Simulation summary

According to r2SCAN+rVV10, Ca6ThTe8 [Fm-3m] has a V/N of 34 A^3/atom.

According to DFT-r2SCAN, Pr3AsS5Cl2 [Cc] has an elastic constant C46 of -5.1 GPa.

At the DFT-r2SCAN level, Ba2AgZn3Al4 [P-4m2] shows a ratio of absorption cross-section to particle volume for a small sphere suspended in water at wavelengths of 400 to 700 nm of 17 μm²/μm³ and a ratio of absorption cross-section to particle volume for a small sphere suspended in water at wavelengths of 700 to 1350 nm of 6.6 μm²/μm³.

At the r2SCAN+rVV10 level, NaC10NF14 [P-1] shows a formation energy from the elements of -1.2 eV atom⁻¹.